Simulation summary

InGaZnO4 (amorphous, low density, 5.24 g/cm³), Ga atom (bonded to 4 O; 3.62 Å from the defect) at interstitial H (charge -1; as a hydroxyl; nearest metals Zn at 2.7 Å, In at 2.7 Å, Ga at 3.0 Å, Ga at 3.1 Å and In at 3.2 Å) by r2SCAN (remark: such values missed their lab check; a learned potential made the glass; metals trap two of the electrons, and in HSE06 such forms are almost never as stable as charge +1; includes a lasting rearrangement of the glass) => ⁷¹Ga quadrupolar coupling constant C_Q -8.3 MHz, electric field gradient asymmetry parameter 0.64
Ru3 adsorbed on NH2-terminated α-cristobalite SiO2(101) with 4.9 groups per nm², non-reacted adsorption configuration by r²SCAN+rVV10 (remark: this method missed its lab check; may include a change of the surface itself; rests on an intact structure that is metastable against reacting with the surface; the surface is metastable, as it has a lower form) => energy of the heaped or upright form less the flat-lying form -0.20 eV